Computed values

At the DFT (LDA) level, a nanosheet of Ta2PtS4Se2 in C2/m, No. 12 (1 layer) (remark: doubtful: it includes the strain energy of another functional's geometry) shows a formation energy of -0.9 eV/atom.

At the vdW-DF3-opt2 level, Al substituting for B in a sheet of BSe (1 in 32) shows an electron affinity of 3.3 eV.

According to DFT (r2SCAN), Cu4MoTaTi6 in I4/mmm, No. 139 has a density of states within about 0.4 eV of the Fermi level of 1.214 states/eV per atom and a highest zone-centre vibration of the computed cell of 269.5 cm⁻¹.

At the r²SCAN+D3(BJ)-ATM level, a (10-10)-oriented AlIn2N3 surface in P-3m1, No. 164 (8.2 Å film) shows a work function of 5.1 eV.

At the SevenNet-0 (machine-learned potential) level, the point defect S(N) (site 1 of 2) in TiY5N6 in C2/m, No. 12 (1 in 18) shows a substitution energy of 0.3 eV.

According to DFT-PBEsol, a (10-10) slab of CoTiGe (about 10 Å thick (on the ordered crystal's own axes)) has a work function of 4.8 eV.

At the DFT (r2SCAN) level, PdSi in P4/nmm shows a bulk modulus of 164 GPa.

At the DFT (r2SCAN) level, the neutral point defect V(Sb) (5-fold site) in Rh4YSr2Sb3 in P-4m2, No. 115 (30-atom cell) shows a mean outward shift of the defect site's first shell of neighbours of 0.088 Å and a largest shift of a host atom of 0.218 Å.

According to hybrid DFT (HSE06), a neutral Ga-on-As antisite (site 4 of 4) in Ga3AlAs4 in P21 (64-atom cell, from the pure elements) (remark: doubtful: it includes the strain energy of another functional's geometry) has a formation energy of 1.6 eV.

According to DFT (r2SCAN), the neutral point defect Zr(i) in Zr3NO in R-3, No. 148 (30-atom cell, from the pure elements) has a formation energy of 5.4 eV.

At the DFT-PBEsol level, the point defect Ni(Au) in Ag7Au2 in P-31m, No. 162 (25% Ni) shows a density of states within about 0.4 eV of the Fermi level of 0.365 states/eV per atom.

At the MACE-MPA-0 (machine-learned potential) level, a neutral W vacancy (site 2 of 2) in TaNb3W2C3 in P3m1 (36-atom cell, from the pure elements) shows a formation energy of 3.0 eV.

According to DFT (r2SCAN), the point defect Ni(Rh) (4-fold site) in AlRh5Mg2B2 in P4/mbm, No. 127 (5% Ni) has a density of states within about 0.4 eV of the Fermi level of 0.262 states/eV per atom.

At the SevenNet-0 (machine-learned potential) level, TiHfSiGeO8 in Imm2, No. 44 shows a highest zone-centre vibration of the computed cell of 833.2 cm⁻¹.

According to hybrid DFT (HSE06), MgCu2O3 in Pmmn has a density of states within about 0.4 eV of the Fermi level of 0.205 states/eV per atom.

According to DFT-PBEsol, a (110)-oriented half-Heusler SnPtSc surface (6.7 Å film) has a surface energy of 1.4 J/m2.

According to DFT-PBEsol, a (110) slab of SnAu (about 15 Å thick) has a density of states within about 0.2 eV of the Fermi level of 0.419 states/eV per atom.

At the hybrid DFT (HSE06) level, a (100)-oriented MoNb surface in P4/nmm, No. 129 (9.0 Å film) shows a calculated band gap of 0.0 eV.

At the DFT-PBEsol level, a (110)-oriented Cu2ScY surface in P4/mmm, No. 123 (9.4 Å film) (remark: doubtful) shows a density of states within about 0.2 eV of the Fermi level of 0.981 states/eV per atom.

According to mBJ, Ga3In4N7 in I-4m2, No. 119 has a calculated widest gap near the Fermi level of 1.230 eV and a calculated gap between filled and empty levels of 1.230 eV.

According to N12-SX, a (110)-oriented SrBaSi surface in F-43m, No. 216 (13.6 Å film) has an ionization energy of 2.5 eV.

At the DFT-PBEsol level, the point defect Br(Cl) in a sheet of GaTaOCl4 (1 in 16) shows an ionization energy of 6.8 eV.

According to HSE03, the point defect Tl(Ga) in Al3Ga2Sr2Ba in P6_3/mmc, No. 194 (1 in 8) has a density of states within about 0.4 eV of the Fermi level of 0.349 states/eV per atom.

At the DFT (r2SCAN) level, Zn2CdSe3 in I-4m2, No. 119 shows a lattice constant a of 4.097 Å and a lattice constant c of 17.62 Å.